At the PBEsol level, an individual Ir atom on the (110) surface of Cu (remark: the same calculation in r2SCAN+rVV10 missed its lab check on barriers; the adatom is metastable, as it's lower once it enters or rearranges the surface) shows an adatom migration barrier for hopping in the most favorable direction of 0.537 eV, a hopping diffusion barrier E_hop along the next-easiest direction after the easiest of 2.604 eV and a barrier for replacement of a surface-layer atom by the adatom (exchange process) of 0.277 eV. According to r2SCAN+rVV10, a single Mo adatom on Zn-substituted W(110) (Zn in 1/4 of the top layer) (remark: not checked against measurements; the added element's arrangement is assumed) has an adatom migration barrier for hopping in the most favorable direction of 1.589 eV. According to r2SCAN+rVV10, a single Cu adatom on Si-substituted Ru(0001) (Si in 1/4 of the top layer) (remark: not checked against measurements; the slab's magnetism may be an artefact; the added element's arrangement is assumed) has an adatom migration barrier for hopping in the most favorable direction of 0.173 eV. According to r2SCAN+rVV10, an individual C atom on the (110) surface of Mo (remark: this method missed its lab check on barriers) has an adatom migration barrier for hopping in the most favorable direction of 1.100 eV.